formula	symmetry	theory	result
IOF3	#19	r²SCAN+rVV10	mean net atomic charge of I from Bader analysis 3.06 e; mean net atomic charge of O from Bader analysis -1.08 e; mean net atomic charge of F from Bader analysis -0.66 e
strontium lanthanum copper oxide SrLa3Cu2O8	#38	r²SCAN	mean net atomic charge of Sr from Bader analysis 1.59 e; mean net atomic charge of La from Bader analysis 2.11 e; mean net atomic charge of Cu from Bader analysis 1.26 e; mean net atomic charge of O from Bader analysis -1.31 e
ordered Cs0.75Rb0.25Au	#47	r²SCAN	mean net atomic charge of Cs from Bader analysis 0.76 e; mean net atomic charge of Rb from Bader analysis 0.79 e; mean net atomic charge of Au from Bader analysis -0.77 e
yttrium zirconium phosphide YZrP	#139	r²SCAN	mean net atomic charge of Y from Bader analysis 1.49 e; mean net atomic charge of Zr from Bader analysis 0.63 e; mean net atomic charge of P from Bader analysis -2.12 e
tungsten molybdenum sulfide W2MoS6	#187	r²SCAN+rVV10	mean net atomic charge of W from Bader analysis 1.46 e; mean net atomic charge of Mo from Bader analysis 1.31 e; mean net atomic charge of S from Bader analysis -0.70 e
Rb2RuBr2F4	#2	r²SCAN	mean net atomic charge of Rb from Bader analysis 0.90 e; mean net atomic charge of Ru from Bader analysis 1.84 e; mean net atomic charge of Br from Bader analysis -0.47 e; mean net atomic charge of F from Bader analysis -0.68 e
cesium thallium titanium iodide CsTlTiI6	#149	r²SCAN+rVV10	mean net atomic charge of Cs from Bader analysis 0.83 e; mean net atomic charge of Tl from Bader analysis 0.61 e; mean net atomic charge of Ti from Bader analysis 1.75 e; mean net atomic charge of I from Bader analysis -0.53 e
C8H9NO4S	#2	r²SCAN+rVV10	mean net atomic charge of C from Bader analysis 0.22 e; mean net atomic charge of H from Bader analysis 0.20 e; mean net atomic charge of O from Bader analysis -1.32 e; mean net atomic charge of N from Bader analysis -1.47 e; mean net atomic charge of S from Bader analysis 3.16 e